First-principles data

| crystal | system | method | remark | result |
|---|---|---|---|---|
| cubic AlP (110) on rhombohedral ZnSnO3 (11-20) | - | r2SCAN+rVV10 | - | W_sep 2.13 J/m^2; shortest nearest-neighbour distance across the interface 1.68 angstrom; interface dipole (ID) -0.83 eV |
| La5Si3 on Si(001) | - | r²SCAN | - | areal energy density of the interface 0.14 J/m^2 |
| monolayer WSTe stacked on monolayer MoTeSe | - | HSE06 with r2SCAN's spin-orbit shift | - | calculated energy gap of MoTeSe 1.592 eV; calculated energy gap of WSTe 1.649 eV |
| Ir (001)/MgGa2O4 (001) (spinel structure) | - | r2SCAN+rVV10 with HSE06 band edges | - | n-type SBH 1.79 eV |
| Pt(111) on Si-ended La2SiO5(010) (X1 oxyorthosilicate structure) | - | r2SCAN+rVV10 | this method failed a lab check: a work of adhesion's change between two substrates | W_sep 1.03 J/m^2; W_adh (upper limit 2 × metal surface energy) 1.03 J/m^2; contact angle θ 121 ° |
| chalcopyrite-type ZnSnSb2 (110) on chalcopyrite CuInTe2 (110) | - | r2SCAN+rVV10 | - | W_sep 1.11 J/m^2; smallest atom-to-atom distance between the two slabs 2.52 angstrom; interfacial dipole step Δ_dip 0.01 eV |
| AuSb2/AlN (0001) | - | r2SCAN with HSE06 band edges | this method failed its lab check | n-type SBH 2.10 eV; p-type SBH 3.51 eV |
| Be5Au/β-Ga2O3 (-201) | - | r²SCAN | - | areal energy density of the interface -4.34 J/m^2 |
| amorphous B0.9Al0.1O1.5 on a Ge substrate | - | r²SCAN | a learned potential made the glass; this method failed its lab check | density of the insulating layer 1.621 g/cm^3; relative permittivity of the insulating film at optical frequencies 1.967 |
| Sb in place of N at the interface of Pd(001) on GaN(0001) | 1.42×10¹⁴ per cm² | r²SCAN | the reference site may not be converged; a lone dopant may differ; an idealized interface; this method failed its lab check on Si and Ge | energy to transfer the dopant from the GaN interior to the interface -5.58 eV |
| InAs/GaAs0.875Sb0.125 on InP(110) | - | HSE06 + SOC | - | conduction band discontinuity ΔEc (positive if higher in GaAs0.875Sb0.125) 0.092 eV; valence band discontinuity ΔEv (positive if higher in InAs) -0.032 eV; calculated energy gap of InAs 0.375 eV; calculated energy gap of GaAs0.875Sb0.125 0.435 eV |
| Fm-3m MgO(100) on P-3m1 BaMg2P2(10-11) | - | r2SCAN+rVV10 with HSE06 band edges | - | valence band discontinuity ΔEv (positive if higher in MgO) -2.52 eV; conduction band discontinuity ΔEc (positive if higher in MgO) 2.42 eV |
| rhombohedral ScBO3 (10-14) on trigonal Li2ZrF6 (10-10) | - | r2SCAN+rVV10 | - | W_sep 0.66 J/m^2; shortest nearest-neighbour distance across the interface 1.86 angstrom; interface dipole (ID) 1.38 eV |
| amorphous Sc0.9Y0.1O1.5 on a GaN substrate | - | r2SCAN with hybrid band edges | a learned potential made the glass; this method failed a lab check: barrier for electrons | ΔEc (Sc0.9Y0.1O1.5 minus GaN) 1.642 eV |
| amorphous SiO2/largely crystalline HfO2 with an oxide layer whose cations are 75% Ti and 25% Ho | - | r²SCAN | a learned potential made the glass | Vt shift -0.212 V; extra thickness 2.461 angstrom; energy per cation with respect to the bulk crystalline oxide 0.074 eV |
| CuAu-I-type MnPt (001) on tetragonal LaCuOS (001) | - | r2SCAN+rVV10 | - | shortest nearest-neighbour distance across the interface 2.60 angstrom; interface dipole (ID) 0.84 eV |
| cubic NbO (100) on hexagonal BN (0001) | - | r2SCAN+rVV10 | - | shortest nearest-neighbour distance across the interface 2.34 angstrom; interface dipole (ID) 0.19 eV |
| Zr2Cu on Ge(001) | - | r²SCAN | - | areal energy density of the interface -0.93 J/m^2 |
| P63/mmc InSe(0001) on C2/c PrNbO4(22-1) | - | r2SCAN+rVV10 with HSE06 band edges | 4f levels left out | valence band discontinuity ΔEv (positive if higher in InSe) 1.98 eV; conduction band discontinuity ΔEc (positive if higher in InSe) -2.14 eV |
| monolayer MoO3 stacked on monolayer PtO2 | - | r2SCAN+rVV10 with HSE06 band edges | this method failed a lab check: barrier for holes | valence band discontinuity ΔEv (positive if higher in PtO2) 1.255 eV |
| monoclinic Al2O3 (100) on orthorhombic perovskite SrRuO3 (010) | - | r2SCAN+rVV10 | an idealized interface; this method failed its lab check | inverse interfacial capacitance density at fixed ionic positions 2.4 m²/F; additional equivalent oxide thickness (EOT) with clamped ions 0.8 angstrom |
| monolayer W0.5Mo0.5Te2 stacked on monolayer MoS2 | - | r2SCAN+rVV10 with HSE06 band edges | - | conduction band discontinuity ΔEc (positive if higher in W0.5Mo0.5Te2) 0.470 eV |
| TaN (10-11) [P-6m2] on cubic ScPt (110) | - | r2SCAN+rVV10 | - | W_sep 3.32 J/m^2; shortest nearest-neighbour distance across the interface 2.32 angstrom; ΔΦ (TaN relative to ScPt) 0.79 eV |
| amorphous SiO2/largely crystalline HfO2 with an oxide layer whose cations are 50% Mg and 50% Nb | - | r²SCAN | a learned potential made the glass | Vt shift -0.062 V; extra thickness 2.393 angstrom; energy per cation with respect to the bulk crystalline oxide 0.043 eV |